Simulation summary

Within RPBE//rev-vdW-DF2, hydrogen abstraction from CH3OH* by acac*, yielding CH3O* and Hacac*, on Ir(100) (Hacac: acetylacetone (enol), acac: acetylacetonate) (remark: not checked against measurements) is found to have a reaction energy relative to isolated adsorbed species, without coadsorbate interactions of -0.10 eV.

The reaction Te-O + HF → Te-F + H-O of one molecule with one Te-O bond in amorphous-phase TeO2 (attack on the Te of an TeO4 unit at one 2.22 Å bond chosen for a low saddle point, leaving O shared by 2 Te with a bridging angle of 132°) was studied in rev-vdW-DF2 on r2SCAN+rVV10 geometries (remark: the same calculation in r2SCAN+rVV10 missed its lab check on reaction energies; a learned potential made the glass; other bonds change too; the molecule splits at another bond first), where its product-state energy with the free molecule plus empty glass as the zero of energy (negative = more stable) equals -0.32 eV.

The reaction O-SiH2(NEt2)* + H2O → O-SiH2(OH)* + HNEt2 (co-reactant's ligand exchange; following O-H* + SiH2(NEt2)2 → O-SiH2(NEt2)* + HNEt2; the grafted Si is bonded to one O of the surface) on hydroxylated monoclinic HfO2(-111) surface with terminal and bridging OH densities of 2.3 and 2.3 nm⁻², respectively (lateral cell area of 1.31 nm²) was studied in rev-vdW-DF2//r2SCAN+rVV10 (remark: not checked against measurements; the by-product is still bonded), where its pre-desorption reaction energy, from separated reactants to adsorbed products equals -0.51 eV and its E_des of the gaseous product equals 0.05 eV.

CH3(ads) → CH2(ads) + H(ads) on Al-terminated NiAl(100) was studied in rev-vdW-DF2 (remark: not checked against measurements), where its reaction energy relative to isolated adsorbed species, without coadsorbate interactions equals -0.20 eV.

The reaction La-O + HCl → La-Cl + H-O of one molecule with one La-O bond in amorphous-phase La2Hf2O7 (at one typical 2.55 Å bond of the attacked LaO8 unit, leaving-group O attached to 2 Hf and 2 La, its other bonds at 95°, 99° and 129° to this one) was studied in r2SCAN+rVV10 (remark: this method missed its lab check on reaction energies; a learned potential made the glass; other bonds change too; the search is unsure in glasses with a metal; the molecule falls apart with no barrier; the attacked bond doesn't fully break), where its product-state energy with the free molecule plus empty glass as the zero of energy (negative = more stable) equals -1.09 eV.

Within r2SCAN+rVV10//rev-vdW-DF2, the reaction C2H4* → 2 CH2* on Al-terminated D023-ZrAl3(110) (remark: not checked against measurements) is found to have a reaction energy relative to isolated adsorbed species, without coadsorbate interactions of -0.69 eV.

Within RPBE//rev-vdW-DF2, the reaction Al(dmap)(CH3)2* → Al(dmap)(CH3)* + CH3* on Al-terminated Ni2Al3(10-11) (dmap: 1-dimethylamino-2-propoxide) (remark: this method puts whole depositions too far uphill) is found to have a reaction energy relative to isolated adsorbed species, without coadsorbate interactions of -0.84 eV.

The reaction Si-O + H2S → Si-SH + H-O of one molecule with one Si-O bond in amorphous-phase La2Si2O7 (at one typical bond) was studied in PBE0-D3(BJ) on r2SCAN+rVV10 geometries (remark: the same calculation in r2SCAN+rVV10 missed its lab check on reaction energies; a learned potential made the glass; the search is unsure in glasses with a metal; many such bonds gave no path), where its product-state energy with the free molecule plus empty glass as the zero of energy (negative = more stable) equals 1.40 eV.

The reaction O-H* + O-La(C5H5)2* → (O)2La(C5H5)* + CpH (later ligand exchange; following O-H* + LaCp3 → O-La(C5H5)2* + CpH; the grafted La is bonded to one O and two OH of the surface) on a-SiO2 at a surface coverage of 4.1 OH/nm² (lateral cell size 1.45 nm²) was studied in r2SCAN+rVV10 (remark: not checked against measurements; one patch of a glass that a learned potential made), where its energy of the separated products relative to the initial state equals 0.84 eV, its reaction energy to the adsorbed products, before desorption equals -0.01 eV and its desorption energy E_des of the gaseous product equals 0.85 eV.

Within RPBE//rev-vdW-DF2, Si3H8* → SiH3SiH2* + SiH3* on Si-terminated CoSi2(111) with 1.8 PF3 nm⁻² preadsorbed (lateral cell area: 1.12 nm²) (remark: not checked against measurements; an adsorbed state may be short-lived) is found to have a reaction energy relative to isolated adsorbed species, without coadsorbate interactions of -1.04 eV.

Within r2SCAN+rVV10, the etch step *GaCl + *N + HF(g) + HF(g) → *GaCl-F + *N-H + HF(g), where F is shared with Ga and Ga (HF splitting its H-F bond over GaCl and N, with a second HF as the proton's relay) on GaN(0001), with three Cl for every four top Ga atoms (at a site where one N atom starts bonded to Ga at 1.93, Ga at 1.94, Ga at 1.95, Ga at 1.98 Å, 1.05 nm² cell) (remark: not checked against measurements; other bonds change too; the polar slab has an unscreened field; the product isn't quite the equation's) is found to have an energy of reaction between the separated reactants and the separated products of 0.50 eV and an energy of the adsorbed product state with respect to the separated reactants of 0.30 eV.

The etch step *InF4 + HCl(g) → *InF4-Cl + H (on 1 F) (HCl splitting its H-Cl bond) on fluorinated cubic bixbyite In2O3(111) with F density 10.1 nm⁻² (1.78 nm² slab model) was studied in HSE06-D3(BJ)//r2SCAN+rVV10 (remark: not checked against measurements; other bonds change too; the product isn't quite the equation's; the surface has many forms, and lower ones may exist), where its product energy relative to the separated reactants equals -0.78 eV.

Within rev-vdW-DF2, CHCHCHCHCH(ads) → CHCHCHCHC(ads) + H(ads) on Si-terminated Mo5Si3(110) (remark: not checked against measurements) is found to have a reaction energy relative to isolated adsorbed species, without coadsorbate interactions of 0.04 eV.

the dissociation of adsorbed CH3NC(CH3)NCH into adsorbed CH2NC(CH3)NCH and H on the Al/Ru-terminated RuAl(110) surface was studied in optB88-vdW//rev-vdW-DF2 (remark: not checked against measurements), where its reaction energy relative to isolated adsorbed species, without coadsorbate interactions equals 0.08 eV.

Within optB88-vdW//rev-vdW-DF2, the dissociation of adsorbed SiH2I into adsorbed SiHI and H on the Si/Ti-terminated Ti5Si3(0001) surface (remark: not checked against measurements; the program warned about an electronic state) is found to have a reaction energy relative to isolated adsorbed species, without coadsorbate interactions of -0.84 eV.

the reaction CH3CHCHC* → CH2CHCHC* + H* on Rh(100) was studied in RPBE//rev-vdW-DF2 (remark: not checked against measurements), where its reaction energy relative to isolated adsorbed species, without coadsorbate interactions equals 0.16 eV.

The reaction Sr-O + H2 → Sr-H + H-O of one molecule with one Sr-O bond in amorphous-phase SrTiO3 (at one typical 2.59 Å bond of the attacked SrO7 unit, leaving-group O attached to 1 Ti and 3 Sr, its other bonds at 89°, 97° and 110° to this one) was studied in r2SCAN+rVV10 (remark: this method missed its lab check on reaction energies; a learned potential made the glass; other bonds change too; the search is unsure in glasses with a metal; reducing the cations instead may be far more favourable; the attacked bond doesn't fully break), where its product-state energy with the free molecule plus empty glass as the zero of energy (negative = more stable) equals 1.21 eV.

The reaction ZnEt* → Zn* + Et* (further dissociation; following ZnEt2 → ZnEt* + Et*; the grafted Zn is bonded to three Co of the surface) on bare Co(0001) (0.84 nm² cell) was studied in rev-vdW-DF2//r2SCAN+rVV10 (remark: not checked against measurements), where its ΔE_rxn equals 0.23 eV and its energy of reaction to the product, lowest-energy site found equals 0.11 eV.

Within rev-vdW-DF2 on r2SCAN+rVV10 geometries, the reaction W-O + HF → W-F + H-O of one molecule with one W-O bond in amorphous-phase WO3 (one bond chosen for product stability, 1.76 Å long, coordination 5 O at the attacked W and 2 W at the leaving O, angle at that O 126°) (remark: the same calculation in r2SCAN+rVV10 missed its lab check on reaction energies; a learned potential made the glass; its cells are open ones, with large voids; the search is unsure in glasses with a metal; the molecule falls apart with no barrier) is found to have a product-state energy with the free molecule plus empty glass as the zero of energy (negative = more stable) of -1.26 eV.

The etch step *RuBr + *Br → RuBr2(g) (the Ru is an adatom, and takes Br from the terrace) on Ru(10-10) with 1.1 Br/nm² on the terrace (A = 0.92 nm² per surface cell) was studied in rev-vdW-DF2//r2SCAN+rVV10 (remark: not checked against measurements; a structure isn't fully relaxed; its electronic state is in doubt; r2SCAN+rVV10's magnetism here may be an artefact), where its reaction energy to the adsorbed products, before desorption equals -0.02 eV.

Within rev-vdW-DF2, the reaction Ni(tmeda)Cl2* + Al(CH3)3* → Ni(tmeda)Cl* + Al(CH3)3Cl* on Ni(111) (tmeda: tetramethylethylenediamine) (remark: this method puts whole depositions too far uphill; a bond is so stretched that an adsorbate may be little more than its pieces) is found to have a reaction energy relative to isolated adsorbed species, without coadsorbate interactions of -1.03 eV.

Cl transfer to the surface (SiCl4* → SiCl3* + Cl*) on the Si-terminated Mo3Si(110) slab with a preadsorbed N layer of 11.8 atoms nm⁻² (lateral cell area: 1.35 nm²) was studied in optB88-vdW//rev-vdW-DF2 (remark: not checked against measurements; the surface itself rearranges; the layer rearranges into a lower form than its reference; the layer rearranges into a higher form than its reference, and a lower one may exist; the layer has a lower arrangement that the search missed; may include a further rebuilding of the surface), where its reaction energy relative to isolated adsorbed species, without coadsorbate interactions equals -1.81 eV.

The ligand transfer F* + BBr3 → Br* + BFBr2, which hands Br to a top Zn atom (originally bonded to 5 F) on (110) surface of ZnF2 (A = 1.65 nm² per surface cell) was studied in r2SCAN+rVV10 (remark: not checked against measurements; the product has a lower form), where its energy of reaction between the separated reactants and the separated products equals -0.62 eV and its desorption energy (E_des) of the gas-phase product equals 0.66 eV.

The reaction Si-CH3 + HBr → Si-Br + CH4 of one molecule with one Si-CH3 bond in amorphous organosilicate dielectric (SiCOH) averaging 0.33 methyl groups per silicon atom (simulated as Si30C10O55H30) (scission of a representative 1.83 Å bond, with 3 O and 1 C around the attacked silicon and 3 H and 1 Si around the leaving carbon, whose other bonds lie 109°, 111° and 112° from it) was studied in r2SCAN+rVV10 (remark: this method missed its lab check on reaction energies; the glass is a bond-switching model), where its reaction energy (relative to the gas-phase molecule and pristine glass, by-product in the gas phase, negative if exothermic) equals -0.91 eV.